Simulation summary

With rev-vdW-DF2, we obtain for CH3OH adsorbed on Ru(0001) precovered with 1.9 (EtCp) per nm² (1.59 nm² cell) a total net Bader charge summed over the adsorbate atoms of -0.10 e, an adsorption-induced work function shift Δφ of 0.11 eV and a highest adsorbate normal-mode frequency (harmonic approximation) of 3264 cm-1.